[BEEF-vdW] Ir7Fe (Fm-3m), at 20 gigapascals (remark: not the ground state): net magnetization = 0.5 μB per atom